C substituting for O, with H added, near the a-HfO<sub>2</sub>/a-In<sub>3</sub>GaZn<sub>2</sub>O<sub>8</sub> interface, within non-crystalline In<sub>3</sub>GaZn<sub>2</sub>O<sub>8</sub>, 2.5 Å from interface no. 1 by DFT (r2SCAN) (remark: one site in one model; includes a wider rearrangement of the stack; its depth differs with its charge; the passivant doesn't stay bonded at the defect; not checked against measurements) → energy released on binding a free H atom, with the defect in charge state +4 both before and after 0.47 eV, energy released on binding a free H atom, with the defect in charge state +3 both before and after 3.34 eV, energy released on binding a free H atom, with the Fermi level at the valence-band maximum of amorphous In<sub>3</sub>GaZn<sub>2</sub>O<sub>8</sub> 3.46 eV, energy required to remove the H atom to a free atom, with the Fermi level at midgap of amorphous In<sub>3</sub>GaZn<sub>2</sub>O<sub>8</sub> 2.87 eV, binding energy of H relative to a free H atom (positive if bound), Fermi level at the CBM of amorphous In<sub>3</sub>GaZn<sub>2</sub>O<sub>8</sub> 2.28 eV
SiO<sub>2</sub>(101) (α-cristobalite, OSiMe3: 2.4 nm⁻², OH: 2.4 nm⁻²), Si atom (bonded to 2 H, and to O of the surface) of intact adsorbed SiH2, at a coverage of 0.61/nm² by PBEsol ΔSCF on r2SCAN+rVV10 geometries (remark: not checked against measurements; one of several forms of this termination; at best metastable, as a reacted form is lower) → XPS chemical shift of Si 2p3/2 vs. Si bonded to 2 H in SiH<sub>2</sub>(g) -3.29 eV